bare monoclinic HfO2(001), surface Hf atom (bonded to 6 O, and to Cl of the adsorbate; 1.1 Å below the adsorbate-free surface's top heavy atom; one of 2 alike) beside intact adsorbed AlCl3, coverage 0.95 per nm²
functional: r2SCAN ΔSCF on r2SCAN+rVV10 geometries
remark: its lab check passed, but had no case like this; the surface is metastable, as it has a lower form; at best metastable, as a reacted form is lower; less sure for a transition metal in a compound
hafnium 4f7/2 core-electron binding energy shift (ΔCEBE) from the same level in the substrate: 0.22 eV
initial-state contribution to the Hf 4f7/2 core-level shift relative to the substrate peak: 0.09 eV
screening component of the substrate-referenced hafnium 4f7/2 binding-energy shift: 0.13 eV